ScPdGe (P-62m), dilute B solute on Ge's site
functional: r2SCAN
heat of solution ΔH_sol at the solubility limit: 1.16 eV
volume change of the host lattice: -10.0 Å³ per solute atom

hexagonal Zr6RhTe2 (zirconium rhodium telluride) (P-62m, No. 189), single iron impurity atom
functional: r2SCAN
remark: it replaces Rh
heat of solution ΔH_sol at the solubility limit: 0.06 eV
volume change of the host lattice: -4.3 Å³ per solute atom
solute magnetic moment: 1.2 μ_B

tetragonal Pt2Si (platinum silicide) (I4/mmm, No. 139), single antimony impurity atom
functional: r2SCAN
remark: it replaces Si
heat of solution ΔH_sol at the solubility limit: 0.90 eV
volume change of the host lattice: 11.9 Å³ per solute atom

tetragonal YAg2Si2 (yttrium silver silicide) (I4/mmm, No. 139), single manganese impurity atom
functional: r2SCAN
remark: it replaces Ag
heat of solution ΔH_sol at the solubility limit: 0.21 eV
volume change of the host lattice: -3.0 Å³ per solute atom
solute magnetic moment: 3.5 μ_B

α-IrSn4, single copper impurity atom
functional: r2SCAN
remark: it replaces Sn
heat of solution ΔH_sol at the solubility limit: 0.33 eV
volume change of the host lattice: -6.9 Å³ per solute atom

2H-NbSe2 (P63/mmc, No. 194), single aluminum impurity atom
functional: r²SCAN+rVV10
remark: it replaces Nb
heat of solution ΔH_sol at the solubility limit: 1.77 eV
volume change of the host lattice: 0.0 Å³ per solute atom

Ti6Ni16Si7 (Fm-3m), dilute Ga solute
functional: r2SCAN
remark: it replaces Si
heat of solution ΔH_sol at the solubility limit: 0.30 eV
volume change of the host lattice: 3.0 Å³ per solute atom

rutile-type IrO2, single gallium impurity atom
functional: r2SCAN
remark: it replaces Ir
heat of solution ΔH_sol at the solubility limit: 0.27 eV
volume change of the host lattice: -2.1 Å³ per solute atom